First-principles data

Calculations on SnICl [Pnma] with r2SCAN+rVV10 yield a formation energy from the elements of -0.87 eV atom⁻¹.
Calculations on HgTl2Te4 [I-4] with r2SCAN+rVV10 yield an atomic volume of 35.8 Å³/atom.